DFT results

C18H10Cl2 [P-1] (under an applied pressure of 2 GPa) was studied in r²SCAN+D3(BJ), where its longest center-to-vertex distance in the H coordination polyhedron equals 1.082 angstrom and its volume strain εV equals -9.887 %.